First-principles data

| Formula | Space group | Case | Functional | Remark | Result |
|---|---|---|---|---|---|
| NiAgIn2 | Imm2 | (010) surface, 10.8 Å film | DFT-LDA | - | work function 4.54 eV |
| PtNi$_{2}$F$_{8}$(001) surface | #12 | film thickness 12.5 Å | r2SCAN meta-GGA | not the ground state | surface energy 0.23 J/m2 |
| GaPd$_{2}$Pt$_{2}$Fe$_{4}$Si$_{2}$Ge | #107 | - | r2SCAN meta-GGA | - | net moment 0.75 μB/atom |
| Ni6AuZn5 | P2/m | (001) surface, 18.7 Å film | DFT-LDA | - | density of states within about 0.2 eV of the Fermi level 0.420 states/eV per atom |
| SmTlTe2 | R-3m | - | HSE06 hybrid DFT | - | net moment 1.26 μB/atom |
| NiMo$_{2}$W$_{3}$(010) surface | #38 | film thickness 9.7 Å | HSE06 hybrid DFT | - | work function 4.13 eV |
| Sn$_{2}$BeMgAs$_{4}$(100) surface | #82 | film thickness 5.8 Å | r²SCAN+D3(BJ) | - | surface energy 0.94 J/m2 |
| Ag2HgSnSe4 | Pmn21 | Bi substituting for Ag, 1 in 8 | r2SCAN meta-GGA | doubtful | substitution energy 0.86 eV |
| BaSrAl4 | F-43m | neutral Al vacancy, 24-atom cell, from the pure elements | DFT (PBEsol) | - | defect formation energy 1.23 eV |
| Ba4SbTe2Br | I4/mmm | - | HSE06 hybrid DFT | - | volume 43.1 Å³/atom |
| Sc2PdAu | P4/mmm | (110) surface, 7.0 Å film | r2SCAN meta-GGA | - | mean distance to the nearest neighbour 2.785 Å; distance between the film's outermost nuclei 4.712 Å; shortest distance between two atoms 2.645 Å |
| cotunnite-type ZrO$_{2}$ | #62 | - | HSE06 hybrid DFT | - | median energy of the optical transitions 9.428 eV |